{"compound": "monoclinic Ir2RuWO8", "space_group": "P2/m", "method": "DFT (PBEsol)", "remark": "doubtful: it includes the strain energy of another functional's geometry", "energy of mixing from WRu3O8 and WIr3O8 in the P2/m structure [meV/atom]": -6.418}